DFT results

* gaseous N2F4, name: tetrafluorohydrazine: binary-encounter-Bethe (BEB) theory on Hartree-Fock orbitals with an ωB97M-V threshold (remark: not checked against measurements) electron-impact ionization rate coefficient (Maxwellian electrons, kT = 2 eV) 1.6e-17 m³/s, electron-impact ionization rate coefficient (Maxwellian electrons, kT = 3 eV) 2.2e-16 m³/s, electron-impact ionization rate coefficient (Maxwellian electrons, kT = 5 eV) 2.5e-15 m³/s, electron-impact ionization rate coefficient (Maxwellian electrons, kT = 10 eV) 2.3e-14 m³/s
* step in which adsorbed CH₂CHCHCH₂ and adsorbed O react to give adsorbed CH₂CHCHCH and adsorbed OH on Ru(0001): rev-vdW-DF2 (remark: not checked against measurements) reaction energy (each species adsorbed separately) 0.42 eV